Simulation summary

Cu2IrO5(20-1) surface (C2/c), outermost layer 1.5 O (out of 2 O), subsurface O and Cu by r2SCAN meta-GGA → vacuum work function 6.35 eV
K2NiF4-type Ba2ZrS4, vanadium-on-Zr substitution by r²SCAN+rVV10 with HSE06 band edges (remark: The perfect crystal gains by a distortion that a defect or a carrier set off in another calculation, so it is probably unstable at 0 K, and these numbers are for the undistorted form) → trap level Et − Ev (1+/0) 0.62 eV, donor ionization energy (1+/0) 0.74 eV, acceptor ionization energy (0/1−) 1.03 eV, trap depth Ec − Et (0/1−) 0.32 eV
monoclinic potassium tetrafluoroargentate(II), (11-1) slab, outermost layer KF, subsurface F, F, KF and 2 Ag by r2SCAN meta-GGA → outward relaxation of surface K atoms relative to the slab center -0.11 Å, outward relaxation of surface F atoms relative to the slab center -0.06 Å
Ta2PdS6 (C2/m) by r²SCAN+rVV10 → layer thickness d (between outermost atomic centres) 3.63 Å, interlayer distance in the bulk crystal 5.85 Å, shortest interlayer contact 3.40 Å
Sr4Fe3RuO12(110) surface (P4/mmm), outermost layer Fe3RuO8, subsurface Sr4O4 by r2SCAN meta-GGA → vacuum work function 5.77 eV
Ca5Ir3O12 (P-62m), (10-10) surface, ending in O over O and CaIr by r2SCAN meta-GGA → isotropic surface stress f (tensile positive) 0.2 N/m
K3As (P63/mmc), (10-10) surface, ending in half a plane of K over K2As, from the bulk band edges by r²SCAN+rVV10 → valence band maximum below the vacuum level 2.18 eV
CuPdSbS3 (P212121), Pd on Cu's site by r²SCAN with HSE06 band edges → N_unpaired (q = +1) 0.00, N_unpaired (q = 0) 1, N_unpaired (q = -1) 0.00
Na2CuCrF7(110) surface (Pnma), outermost layer a half-occupied layer of F, subsurface F, F, 2 F, 2 F, Na4Cu2Cr2, 2 F, 2 F, F, F and 2 F by r²SCAN+U → atom-projected moment m of the Cr atoms closest to the surface 2.33 μB, atom-projected moment m of the Cu atoms closest to the surface 0.75 μB
Ba3In2O5F2(001) surface (I4/mmm), outermost layer F, subsurface Ba by r2SCAN meta-GGA → surface energy σ 0.34 J m⁻²
LaZnSbO (P4/nmm), F-on-O substitution by HSE06 hybrid DFT (remark: further charges may be stable) → trap level Et − Ev (1+/0) 0.58 eV, donor ionization energy (1+/0) 0.00 eV
V3CrMn4(110) surface (P4/mmm), outermost layer V3CrMn4, subsurface V3CrMn4 by r2SCAN meta-GGA → isotropic surface stress f (tensile positive) 0.1 N/m
Co3Fe(PO4)4 (Pm), (010) surface, ending in 2 O over CoFeP2O4, from the bulk band edges by HSE06 hybrid DFT → valence band maximum below the vacuum level 9.74 eV
Ga2O3 (Pbcn), Cl on O's site, site 8d at 0.15 0.39 0.4, in the growth that favours it most by r²SCAN with HSE06 band edges → E_form (EF at midgap) 1.83 eV
LaOs4B4(100) surface (P4_2/n), outermost layer a half-occupied layer of La, subsurface Os by r2SCAN meta-GGA → isotropic surface stress f (tensile positive) 0.5 N/m
Ba2SiSe4 (P2_1/m), Br-on-Se substitution, on the 2e position, fractional coordinates 0.64, 0.25, 0.95 by r²SCAN+rVV10 with HSE06 band edges → zero-phonon line for hole capture in charge state 0 1.88 eV, lattice reorganization energy λ (h⁺ capture, initial q = 0) 1.15 eV, mean phonon energy of the q → q + 1 hole-capture transition with q = 0 20 meV, lower-bound estimate of the Huang–Rhys parameter S for hole trapping in charge state 0 57.3, classical barrier for nonradiative hole capture in charge state 0 0.11 eV, Eem (radiative h⁺ capture, initial charge 0) 0.73 eV
Sc5SiSe4(100) surface (I4/m), outermost layer Se, subsurface Sc by r2SCAN meta-GGA → vacuum work function 2.92 eV
SrTiO3 (I4/mcm), Sn migration by the interstitial mechanism, tetragonal, charge +4 by r2SCAN meta-GGA → migration barrier in all three dimensions 2.06 eV
romarchite (stannous oxide), vacant O site neighboring a vacant Sn site by HSE06 hybrid DFT → association energy for (Va_O-Va_Sn)^× from Va_O^•• + Va_Sn′′ (energy released on pairing) 1.40 eV
yttrium oxide fluoride (Pnma), vacant O site by HSE06 hybrid DFT → trap level Et − Ev (2+/1+) 3.63 eV, trap depth Ec − Et (2+/1+) 3.03 eV, trap level Et − Ev (1+/0) 4.40 eV, donor ionization energy (1+/0) 2.26 eV, acceptor ionization energy (0/1−) 6.10 eV, trap depth Ec − Et (0/1−) 0.55 eV
Cu2MgSnTe4 (I-4), N-on-Te substitution by DD-RSH-CAM → acceptor ionization energy (0/1−) 0.05 eV, trap depth Ec − Et (0/1−) 0.85 eV
Ca4ZnO5 (I4), Ca and Zn on each other's sites, charge: 0 by r2SCAN meta-GGA → close anti-site pair energy -0.01 eV
Mg3Cu2Zn2P4 (P-3m1), (0001) surface, ending in Zn over P by r2SCAN meta-GGA → isotropic surface stress f (tensile positive) 0.1 N/m
La3VO5(OH)3 (P21/m), (12-1) surface, ending in H (out of VOH) over O, H, O2H, O, VO (out of VOH) and La by r²SCAN+U → outward relaxation of surface H atoms relative to the slab center -0.21 Å
magnesium aluminum oxide(11-20) surface (P3m1), outermost layer a half-occupied layer of AlO2, subsurface MgAlO2, from the bulk band edges by HSE06 hybrid DFT → valence band maximum below the vacuum level 8.14 eV
Y5Ge3(10-11) surface (P6_3/mcm), outermost layer a half-occupied layer of Y, subsurface Ge, Y, YGe, Y, Ge and 2 Y by r2SCAN meta-GGA → surface energy σ 1.35 J m⁻²
holmium orthoarsenate (I4_1/amd), vacant O site by HSE06 hybrid DFT (remark: further charges may be stable; 4f levels left out) → trap level Et − Ev (2+/0) 2.23 eV, trap depth Ec − Et (2+/0) 3.85 eV
ordered Ga0.75Al0.25P (I-42m), Al vacancy hopping, ion charge: 3, path: the easiest by r²SCAN on a learned potential's paths → migration energy for hops restricted to the diffusing species' own sites 3.48 eV
NiCo3Se8 (C2/m) by r²SCAN+rVV10 → E_exfol 36.3 meV/Å², exfoliation energy E_exf 128 meV/atom, rigid-layer exfoliation energy 47.9 meV/Å², exfoliation energy E_exf referenced to a more stable stacking sequence 36.8 meV/Å², monolayer DOS at EF 0.56 per eV per atom
dicalcium ruthenate (Pbca), neutral vacant Ru site, under ruthenium-rich conditions by r2SCAN meta-GGA → energy of formation 2.12 eV
Cd4SeS3 (Pmn21), S on Cd's site, site 2a at 0 0.82 0.48 by r²SCAN+rVV10 with HSE06 band edges → zero-phonon line (ZPL) for electron capture at q = +1 1.50 eV, Franck-Condon shift dFC for capture of an electron by a center of charge +1 0.57 eV, mean energy of the phonons coupled to electron capture by a center of charge +1 26 meV, lower bound on the HR factor for electron capture at charge +1 22.1, classical ΔEb for nonradiative electron capture at charge +1 0.38 eV, photoluminescence peak energy for radiative recombination of a conduction-band electron with the defect in charge state +1 0.93 eV
EuTc2O8 (P-3m1) by HSE06 hybrid DFT → computed monolayer band gap 0.77 eV